{"compound": "Ba2Cu2Cd2S5", "space_group": "C2/m", "method": "r2SCAN+rVV10", "mass density [g/cm3]": 5.24, "decomposition energy (negative if stable) [meV/atom]": 3, "cohesive energy [eV/atom]": 4.06}
{"compound": "half-Heusler LiInSn", "method": "r²SCAN", "mass density [g/cm3]": 5.26, "decomposition energy (negative if stable) [meV/atom]": -43, "cohesive energy [eV/atom]": 2.71}
{"compound": "C2 Ca1", "space_group": "I4/mmm", "method": "r2SCAN+rVV10", "mass density [g/cm3]": 2.26, "decomposition energy (negative if stable) [meV/atom]": 109, "cohesive energy [eV/atom]": 6.02, "lab value": "density 2.22 g/cm³ (tetragonal, 298 K)"}
{"compound": "rock-salt ThN", "space_group": "Fm-3m", "method": "r²SCAN", "mass density [g/cm3]": 11.83, "decomposition energy (negative if stable) [meV/atom]": -95, "cohesive energy [eV/atom]": 7.08, "DOS(EF) [per eV per atom]": 0.51, "lab value": "density 11.9 g/cm³, cohesive energy 1426 kJ/mol, or 7.39 eV per atom (heats of formation)"}
{"compound": "Bi2 O6 S1", "space_group": "C2/c", "method": "r2SCAN+rVV10", "mass density [g/cm3]": 7.80, "decomposition energy (negative if stable) [meV/atom]": -60, "cohesive energy [eV/atom]": 4.36}
{"compound": "Bi2 Sc3 Se1", "space_group": "Fddd", "method": "r2SCAN+rVV10", "mass density [g/cm3]": 7.15, "decomposition energy (negative if stable) [meV/atom]": 44, "cohesive energy [eV/atom]": 4.56, "DOS(EF) [per eV per atom]": 0.43}
{"compound": "Al2 Ge1 Te1", "space_group": "I-42d", "method": "r²SCAN", "mass density [g/cm3]": 3.94, "decomposition energy (negative if stable) [meV/atom]": -5, "cohesive energy [eV/atom]": 3.60}
{"compound": "CrNi14Ga", "space_group": "P4/mmm", "method": "r²SCAN", "mass density [g/cm3]": 9.05, "decomposition energy (negative if stable) [meV/atom]": 23, "cohesive energy [eV/atom]": 4.51, "DOS(EF) [per eV per atom]": 0.94}
{"compound": "1T-PtS2", "space_group": "P-3m1", "method": "optB88-vdW", "mass density [g/cm3]": 7.56, "lab value": "density 7.66 g/cm³ (hexagonal, powder)"}
{"compound": "Co1 Ir1", "space_group": "Pmma", "method": "r²SCAN", "mass density [g/cm3]": 16.50, "decomposition energy (negative if stable) [meV/atom]": 39, "cohesive energy [eV/atom]": 5.89, "DOS(EF) [per eV per atom]": 0.94}
{"compound": "Ge1 In2 N4 Zn1", "space_group": "Pmn21", "method": "r2SCAN+rVV10", "mass density [g/cm3]": 6.63, "decomposition energy (negative if stable) [meV/atom]": 21, "cohesive energy [eV/atom]": 4.03}
{"compound": "Pr1 Ru1 Si1", "space_group": "P4/nmm", "method": "r²SCAN", "mass density [g/cm3]": 7.14, "decomposition energy (negative if stable) [meV/atom]": -35, "DOS(EF) [per eV per atom]": 0.65}
{"compound": "alpha-Si3N4", "space_group": "P31c", "method": "r2SCAN+rVV10", "mass density [g/cm3]": 3.20, "decomposition energy (negative if stable) [meV/atom]": -515, "cohesive energy [eV/atom]": 6.14, "lab value": "density 3.2 g/cm³ (α, 300 K), cohesive energy 3993.2 kJ/mol, or 5.9124 eV per atom (α)"}
{"compound": "As1 S1 Y2", "space_group": "Pnma", "method": "r²SCAN", "mass density [g/cm3]": 4.98, "decomposition energy (negative if stable) [meV/atom]": 106, "cohesive energy [eV/atom]": 5.48, "DOS(EF) [per eV per atom]": 0.39}
{"compound": "sulvanite-type Cu3TaSe4", "space_group": "P-43m", "method": "r2SCAN+rVV10", "mass density [g/cm3]": 6.45, "decomposition energy (negative if stable) [meV/atom]": -67, "cohesive energy [eV/atom]": 4.51}
{"compound": "ordered Cd0.125Zn0.875Se", "space_group": "F-43m", "method": "r2SCAN+rVV10", "mass density [g/cm3]": 5.39, "decomposition energy (negative if stable) [meV/atom]": 11, "cohesive energy [eV/atom]": 2.97}
{"compound": "ZnC6O8N2·2H2O", "space_group": "C2/c", "method": "r2SCAN+rVV10", "mass density [g/cm3]": 2.48, "decomposition energy (negative if stable) [meV/atom]": 449, "cohesive energy [eV/atom]": 4.81}
{"compound": "Hf15 O32 W1", "space_group": "Cm", "method": "r²SCAN", "mass density [g/cm3]": 11.75, "decomposition energy (negative if stable) [meV/atom]": 148, "cohesive energy [eV/atom]": 7.60}
{"compound": "Nb1 W1 Zr1", "space_group": "Imma", "method": "r²SCAN", "mass density [g/cm3]": 10.56, "decomposition energy (negative if stable) [meV/atom]": 37, "cohesive energy [eV/atom]": 6.73, "DOS(EF) [per eV per atom]": 1.01}
{"compound": "Hf5 Rh3", "space_group": "P4/mmm", "method": "r²SCAN", "mass density [g/cm3]": 13.63, "decomposition energy (negative if stable) [meV/atom]": 5, "cohesive energy [eV/atom]": 6.73, "DOS(EF) [per eV per atom]": 0.66}
{"compound": "O7 Se2 Th1", "space_group": "P21/c", "method": "r²SCAN", "mass density [g/cm3]": 5.57, "decomposition energy (negative if stable) [meV/atom]": -35, "cohesive energy [eV/atom]": 4.90}
{"compound": "ordered Cd0.5Zn0.5Se", "space_group": "I-42d", "method": "r²SCAN", "mass density [g/cm3]": 5.45, "decomposition energy (negative if stable) [meV/atom]": 5, "cohesive energy [eV/atom]": 2.70}
{"compound": "NaSc3Te4", "space_group": "I4/mmm", "method": "r2SCAN+rVV10", "mass density [g/cm3]": 5.33, "decomposition energy (negative if stable) [meV/atom]": 64, "cohesive energy [eV/atom]": 4.30, "DOS(EF) [per eV per atom]": 0.55}
{"compound": "O24 Ti15 V1", "space_group": "P1", "method": "r2SCAN+U", "mass density [g/cm3]": 4.44, "decomposition energy (negative if stable) [meV/atom]": 9}